Computed values

[ωB97M-V/SMD//B3LYP-D4] Int2 (Hf(OH)3-OHf(OH)3 + H3PO4, Hf–O cleavage, HfO2 cluster model, aq.), 4 further explicit waters, etchant at 1 mol/L, a path on which the metal first binds the new group; at this point: with the bond whole and a new group other than water on the metal: Wiberg bond index of the Hf–O bond to the leaving group = 0.25, IAO-derived charge of the hafnium center = 1.73 e, leaving-oxygen IAO charge = -0.68 e
[ωB97M-V/SMD//B3LYP-D4] fourth transition state in the aqueous cleavage of the Hf-O bond of HfF3-OSi(OH)3 (a cluster model of a silicate of Hf) by HF2⁻, 3 further explicit waters, etchant at 1 mol/L, a path on which the metal first binds the new group; at this point: Hf-O breaks: Wiberg bond index of the Hf–O bond to the leaving group = 0.14, IAO-derived charge of the hafnium center = 1.88 e, leaving-oxygen IAO charge = -0.87 e
[ωB97M-V/SMD//B3LYP-D4] first transition state in the aqueous cleavage of the Hf-O bond of HfF3-OSi(OH)3 (a cluster model of a silicate of Hf) by HF, 3 further explicit waters, etchant at 1 mol/L, a path on which the metal first binds the new group; at this point: Hf-F forms and H transfer: Wiberg bond index of the Hf–O bond to the leaving group = 0.68, IAO-derived charge of the hafnium center = 1.86 e, leaving-oxygen IAO charge = -0.98 e, Wiberg index of the developing Hf···F bond = 0.11
[ωB97M-V/SMD//B3LYP-D4] transition state in the aqueous cleavage of the Hf-O bond of Hf(OH)3-OTi(OH)3 (a cluster model of doped or mixed HfO2) by acid hydrolysis with H3O⁺, 3 further explicit waters, etchant at 1 mol/L, hydrolysis; at this point: Hf-O breaks: Wiberg bond index of the Hf–O bond to the leaving group = 0.12